With r2SCAN+U, we obtain for monoclinic BiMnO$_{4}$ in P2/c, monoclinic a hole eff. mass (17° from a) of 1.7 m_e, a hole effective mass at 17° from the normal to the ab plane of 4.3 m_e and a hole effective mass along [010] of 5.8 m_e.
Calculations on orthorhombic Tl$_{2}$GeF$_{4}$ in Fmm2, orthorhombic with DFT-r2SCAN yield a hole effective mass along [010] of 1.3 m_e, a hole effective mass along a of 5.3 m_e and a m$_{h}$* (∥ c) of 6.8 m_e.
Calculations on MnTiVSe2S2 in Cm with DFT-r2SCAN yield a hole effective mass along [010] of 1.8 m_e, a hole effective mass at 10° from the normal to the ab plane of 4.1 m_e and a hole eff. mass (10° from a) of 14 m_e.
Calculations on trigonal CaEu$_{3}$Nb$_{2}$O$_{9}$ in P-3m1, trigonal with DFT-r2SCAN yield an ab-plane hole mass of 47 m_e.